DFT results

Compound; System; Functional; Remark; Restoring force on H2O at 98.76 fs [eV/Å]; Restoring force on H2O at 121.21 fs [eV/Å]
4.9 nm⁻² single-silanol α-cristobalite SiO2(101) modified by 1.2 nm⁻² HCl; recoil ejection of H2O from the surface, individual trajectory after a 7.274 eV surface-normal kick toward the vacuum on H2O as a whole, linked to the slab by 1 O–Si bond, its O located 1.40 Å below the uppermost atom, 1.63 nm² cell at 0 K; r2SCAN molecular dynamics; may be off, as the trajectory didn't conserve energy well; 0.07; 0.04